DFT (PBE) gives trigonal Cd₄SSe₂Te (space group P3m1, No. 156) a cell volume per atom of 30.4 Å^3/atom.